The reaction O-H* + Ru(tmm)(CO)3 → O-Ru(CO)3(tmm·H)* (Ru(tmm)(CO)3 = tricarbonyl(trimethylenemethane)ruthenium) at a full inhibitor layer of pivalic acid (bound by tBuCOOH + OH* → C5H9O2* + H2O; 2.8 per nm²), less one molecule per cell, on OH-terminated amorphous SiO2 (4.1 OH nm⁻²) (A = 1.45 nm², P = 10 Pa) was studied in transition-state theory on ωB97M-V//r²SCAN+rVV10 (remark: not checked against measurements; an unconfirmed saddle; one patch of a glass that a learned potential made; the product can fall back, so it assumes a further step that takes 1 s; the slab has a lower form; with estimated vibrations), where its log10 of the net turnover frequency in s⁻¹ at 150 °C, neglecting competing reactions equals -10.7, its log10 of the net turnover frequency in s⁻¹ at 250 °C, neglecting competing reactions equals -9.1 and its log10 of the net turnover frequency in s⁻¹ at 350 °C, neglecting competing reactions equals -9.6.